{"compound": "In2Ge2O7", "space_group": "Fd-3m", "system": "neutral In-on-Ge antisite, 44-atom cell", "method": "PBEsol", "average outward breathing displacement of the defect's nearest neighbours [Å]": 0.199, "maximum displacement of a host atom from its unrelaxed position [Å]": 0.260}
{"compound": "NiCo₂Si₆", "space_group": "#164", "system": "neutral Co antisite on the Ni site (Co(Ni)), cell size N_atoms = 36", "method": "PBE", "average outward breathing displacement of the defect's nearest neighbours [Å]": -0.028, "maximum displacement of a host atom from its unrelaxed position [Å]": 0.031}
{"compound": "Pd₂PtTiSi₄", "space_group": "#6", "system": "neutral Si antisite on the Pt site (Si(Pt)), cell size N_atoms = 32", "method": "LDA", "average outward breathing displacement of the defect's nearest neighbours [Å]": -0.006, "maximum displacement of a host atom from its unrelaxed position [Å]": 0.359}
{"compound": "InGa2P2As", "space_group": "Cm", "system": "neutral In vacancy, 36-atom cell", "method": "r²SCAN", "average outward breathing displacement of the defect's nearest neighbours [Å]": -0.171, "maximum displacement of a host atom from its unrelaxed position [Å]": 0.225}
{"compound": "rutile IrO₂", "system": "neutral O monovacancy (V(O)), cell size N_atoms = 24", "method": "PBEsol", "average outward breathing displacement of the defect's nearest neighbours [Å]": -0.128, "maximum displacement of a host atom from its unrelaxed position [Å]": 0.200}
{"compound": "CdZnO2", "space_group": "Cm", "system": "neutral Zn vacancy (site 3 of 3), 36-atom cell", "method": "PBE", "average outward breathing displacement of the defect's nearest neighbours [Å]": 0.457, "maximum displacement of a host atom from its unrelaxed position [Å]": 0.979}
{"compound": "MnLi₂Cl₄", "space_group": "#69", "system": "neutral Li antisite on the Mn site (Li(Mn)), cell size N_atoms = 28", "method": "PBE", "average outward breathing displacement of the defect's nearest neighbours [Å]": 0.057, "maximum displacement of a host atom from its unrelaxed position [Å]": 0.127}
{"compound": "ordered Mg₀.₇₅Zn₀.₂₅S", "space_group": "#65", "system": "neutral S monovacancy (V(S)) (next to 4 Mg and 2 Zn), cell size N_atoms = 32", "method": "PBEsol", "average outward breathing displacement of the defect's nearest neighbours [Å]": -0.173, "maximum displacement of a host atom from its unrelaxed position [Å]": 0.752}
{"compound": "Sn₂AgPd₂", "space_group": "#156", "system": "neutral Pd monovacancy (V(Pd)) (next to 3 Ag, 3 Pd and 5 Sn), cell size N_atoms = 30", "method": "PBEsol", "average outward breathing displacement of the defect's nearest neighbours [Å]": -0.080, "maximum displacement of a host atom from its unrelaxed position [Å]": 0.186}
{"compound": "NbLa₃O₇", "space_group": "#63", "system": "neutral Nb monovacancy (V(Nb)), cell size N_atoms = 44", "method": "PBE", "average outward breathing displacement of the defect's nearest neighbours [Å]": 0.314, "maximum displacement of a host atom from its unrelaxed position [Å]": 0.424}
{"compound": "ordered Zr₀.₄Ti₀.₆N", "space_group": "#12", "system": "neutral Ti antisite on the Zr site (Ti(Zr)), cell size N_atoms = 30", "method": "r²SCAN", "average outward breathing displacement of the defect's nearest neighbours [Å]": -0.050, "maximum displacement of a host atom from its unrelaxed position [Å]": 0.061}
{"compound": "NbSi₂", "space_group": "#153", "system": "neutral Si monovacancy (V(Si)), cell size N_atoms = 27", "method": "r²SCAN", "remark": "doubtful: the result may have an error that comes from the set-up or the analysis", "average outward breathing displacement of the defect's nearest neighbours [Å]": -0.022}